formula  symmetry  functional  remark  energy relative to the composition-weighted average of Ti3TaCo4Si4 and Nb3TaCo4Si4 in their Pmm2 forms [meV per atom]
ordered TiNb0.5Ta0.5Co2Si2  Pmm2  DFT-PBEsol  doubtful: the cell and its end members may not have kept one structure  -11.97